Simulation summary

Calculations on the gas-phase reaction AlH2(CH3O) → AlH2 + CH3O with a collision-limit estimate on PBE0-D3(BJ) with Lindemann falloff (remark: not checked against measurements) yield a log k upper limit (base 10, k in s⁻¹) at 300 °C and 100 Pa N2 of -23.3.
Calculations on the gas-phase reaction Al(CH3CH(CH2)CH3)2Cl → Al(CH3CH(CH2)CH3)2 + Cl with a collision-limit estimate on PBE0-D3(BJ) with Lindemann falloff (remark: not checked against measurements) yield a log k upper limit (base 10, k in s⁻¹) at 300 °C and 100 Pa N2 of -29.0.
With a collision-limit estimate on r²SCAN-D4//PBE0-D3(BJ) with Lindemann falloff, we obtain for the gas-phase reaction Ni(iPr-dad)2 → Ni(CH3CH(CH3)NCHCHNCHCH3)(iPr-dad) + CH3 (iPr-dad: 1,4-diisopropyl-1,4-diazabutadiene) (remark: not checked against measurements; a ground state's spin is unsure) a log k upper limit (base 10, k in s⁻¹) at 300 °C and 100 Pa N2 of 0.8.
With a collision-limit estimate on ωB97M-V//PBE0-D3(BJ) with Lindemann falloff, we obtain for the gas-phase reaction Al(hfac)Cl2 → Al(hfac)Cl + Cl (hfac: hexafluoroacetylacetonate) (remark: not checked against measurements) a log k upper limit (base 10, k in s⁻¹) at 300 °C and 100 Pa N2 of -23.1.
With a collision-limit estimate on ωB97M(2)//PBE0-D3(BJ) with Lindemann falloff, we obtain for the gas-phase reaction Al(N(CH3)2)I2 → Al(N(CH3)2)I + I (remark: not checked against measurements) a log k upper limit (base 10, k in s⁻¹) at 300 °C and 100 Pa N2 of -14.2.
With transition-state theory on ωB97M-V//PBE0-D3(BJ) with Lindemann falloff, we obtain for the gas-phase reaction Al(MeCp)I2 → AlHI2 + cyclo[C(CH2)CHCHCHCH] (remark: this method missed its lab check on main-group rates; a bond opens before this saddle, over an unknown barrier) a log k upper limit (base 10, k in s⁻¹) at 300 °C and 100 Pa N2 of -7.4.
With a collision-limit estimate on PBE0-D3(BJ) with Lindemann falloff, we obtain for the gas-phase reaction O3 → O2 + O (remark: not checked against measurements) a log k upper limit (base 10, k in s⁻¹) at 300 °C and 100 Pa N2 of 1.8.
Calculations on the gas-phase reaction NbI4 → NbI3 + I with a collision-limit estimate on PBE0-D3(BJ) with Lindemann falloff (remark: not checked against measurements) yield a log k upper limit (base 10, k in s⁻¹) at 300 °C and 100 Pa N2 of -9.0.
Calculations on the gas-phase reaction SiH3OH → SiH2OH + H with a collision-limit estimate on PBE0-D3(BJ) with Lindemann falloff (remark: not checked against measurements) yield a log k upper limit (base 10, k in s⁻¹) at 300 °C and 100 Pa N2 of -17.8.
Calculations on the gas-phase reaction Al(N(CH3)2)2(EtCp) → Al(N(CH3)2)2 + EtCp with a collision-limit estimate on PBE0-D3(BJ) with Lindemann falloff (remark: not checked against measurements) yield a log k upper limit (base 10, k in s⁻¹) at 300 °C and 100 Pa N2 of -6.8.
Calculations on the gas-phase reaction C6H6 → cyclo[CCHCHCHCHCH] + H with a collision-limit estimate on PBE0-D3(BJ) with Lindemann falloff (remark: not checked against measurements) yield a log k upper limit (base 10, k in s⁻¹) at 300 °C and 100 Pa N2 of -23.9.
Calculations on the gas-phase reaction Si(CH3)3(OC(CF3)(CHC(CF3)(O))) → Si(CH3)3(OC(CF3)(CHCO)) + CF3 with a collision-limit estimate on r²SCAN-D4//PBE0-D3(BJ) with Lindemann falloff (remark: not checked against measurements) yield a log k upper limit (base 10, k in s⁻¹) at 300 °C and 100 Pa N2 of -7.5.
With a collision-limit estimate on CCSD(T)//PBE0-D3(BJ) with Lindemann falloff, we obtain for the gas-phase reaction WO2 → WO + O (remark: not checked against measurements; spin-orbit coupling is treated only roughly; a ground state's spin is unsure) a log k upper limit (base 10, k in s⁻¹) at 300 °C and 100 Pa N2 of -49.9.
Calculations on the gas-phase reaction CoF2 → CoF + F with a collision-limit estimate on ωB97M(2)//PBE0-D3(BJ) with Lindemann falloff (remark: not checked against measurements) yield a log k upper limit (base 10, k in s⁻¹) at 300 °C and 100 Pa N2 of -35.5.
With a collision-limit estimate on PBE0-D3(BJ) with Lindemann falloff, we obtain for the gas-phase reaction CH3CCC(CH3)O → CH3C(O)CCCH2 + H (remark: not checked against measurements) a log k upper limit (base 10, k in s⁻¹) at 300 °C and 100 Pa N2 of -15.8.
With a collision-limit estimate on ωB97M(2)//PBE0-D3(BJ) with Lindemann falloff, we obtain for the gas-phase reaction SiCl3OCH(CH3)2 → SiCl3OC(CH3)2 + H (remark: not checked against measurements) a log k upper limit (base 10, k in s⁻¹) at 300 °C and 100 Pa N2 of -19.6.